Simulation summary

We ran DFT-r2SCAN on Mn substituting for Al at the Σ5 (310)[001] symmetric tilt grain boundary in θ-CuAl2 (boundary loaded with 1.1 solute atoms per nm²) (remark: not checked against measurements; may include another fault beside the boundary) and found that its segregation energy from the same sort of site in bulk CuAl2 (negative if bound) (most stable site) is -0.40 eV.